First-principles data

Calculations on In diffusion in bulk Ru with PBEsol (remark: the same calculation in r2SCAN missed its lab check) yield an energy of substitutional In above the most favourable In configuration there of 0.00 eV and an energy of substitutional In paired with an Ru-site vacancy, relative to the lowest-energy In state there of 2.49 eV.